Calculated properties

We ran r²SCAN on HSE06 geometries on a complex of carbon on the nitrogen site and beryllium on the boron site (CN–BeB) in hexagonal boron nitride (at the measured lattice, charge 0, spin 1, about C2v symmetry, nucleus: B with 3 N at 1.41 to 1.47 Å, 3.05 Å from the atom with the most spin, mean of 2 alike) (remark: the ground state is unsure; in a test radical the isotropic part was over 25% off the all-electron value) and found that its isotropic ¹¹B hyperfine coupling constant is -2.19 MHz and its dipolar hyperfine coupling T of ¹¹B (A∥ = a_iso + 2T) is 0.52 MHz.